Simulation summary

At the r2SCAN+rVV10 level, a Hf atom (in Cl3Hf; bonded to 3 Cl, and to Si of the surface) of the adsorbed product of the step Si-H* + HfCl4 → Si-HfCl3* + HCl on H–Si(100)(2×1) with one Si–H bond per dimer atom (coverage 0.85 per nm²) (remark: the product may have lower forms) shows a shortest Hf–Cl bond length of 2.30 Å, a maximum Hf–Cl bond length of 2.31 Å, an interatomic distance of the Hf-Si bond (adsorbate to substrate) of 2.65 Å and a Δz above the uppermost heavy atom of the adsorbate-free surface of 2.6 Å.

According to r2SCAN+rVV10, a Hf atom (in Cl3Hf; bonded to 3 Cl, and to 3 N of the surface) of the adsorbed product of the step N-H* + HfCl4 → N-HfCl3* + HCl on α-cristobalite SiO₂(101) with a surface NH₂ density of 4.9 nm⁻² (coverage 0.61 per nm²) (remark: one of several forms of this termination; the surface is metastable, as it has a lower form; the product may have lower forms) has a shortest Hf–Cl bond length of 2.41 Å, a maximum Hf–Cl bond length of 2.43 Å, a length of the shortest bond from hafnium to surface nitrogen of 2.06 Å, a longest adsorbate–surface Hf–N bond of 2.52 Å and a Δz above the uppermost heavy atom of the adsorbate-free surface of 0.9 Å.

According to r2SCAN+rVV10, a Hf atom (in Cl3Hf; bonded to 3 Cl, and to 3 O of the surface) of the adsorbed product of the step HfCl4 → HfCl3* + Cl* on bare α-Al2O3(0001) (coverage 0.73 per nm²) (remark: the product may have lower forms) has a shortest Hf–Cl bond length of 2.32 Å, a maximum Hf–Cl bond length of 2.67 Å, a length of the shortest bond from hafnium to surface oxygen of 2.01 Å, a longest adsorbate–surface Hf–O bond of 2.20 Å and a Δz above the uppermost heavy atom of the adsorbate-free surface of 1.4 Å.

According to r2SCAN+rVV10, a Hf atom (bonded to 4 Cl, and to 4 Mo of the surface) of intact adsorbed HfCl4 on bare (110)-oriented molybdenum surface (coverage 0.89 per nm²) has a shortest Hf–Cl bond length of 2.47 Å, a maximum Hf–Cl bond length of 2.69 Å, a length of the shortest bond from hafnium to surface molybdenum of 2.73 Å, a longest adsorbate–surface Hf–Mo bond of 3.10 Å and a Δz above the uppermost heavy atom of the adsorbate-free surface of 2.3 Å.

According to r2SCAN+rVV10, a Hf atom (in Cl3Hf; bonded to 3 Cl, and to 2 N of the surface) of the adsorbed product of the step N-H* + HfCl4 → N-HfCl3* + HCl on β-Si₃N₄ (101̄0) facet functionalized with NH₂ at 4.5/nm² and NH at 4.5/nm² (coverage 0.76 per nm²) (remark: the product may have lower forms) has a shortest Hf–Cl bond length of 2.32 Å, a maximum Hf–Cl bond length of 2.46 Å, a length of the shortest bond from hafnium to surface nitrogen of 2.01 Å, a longest adsorbate–surface Hf–N bond of 2.25 Å and a Δz above the uppermost heavy atom of the adsorbate-free surface of 1.0 Å.